With PET-OMAD-S+D3(BJ) (machine-learned potential), we obtain for PbMgO<sub>3</sub> (R-3, no. 148) (external pressure of 5 GPa) a ΔH relative to R3c of 21.45 meV/atom.

With DFT-PBE, we obtain for ScBiO<sub>3</sub> (P4mm, no. 99) (external pressure of 5 GPa) (remark: doubtful: it includes the strain energy of another functional's geometry) a ΔH relative to R3c of 106.6 meV/atom.

With PET-OMAD-S (machine-learned potential), we obtain for rhombohedral perovskite AlBiO<sub>3</sub> (at 2.5 GPa, initial structure P1) a ΔH relative to R3c of 0.000 meV/atom.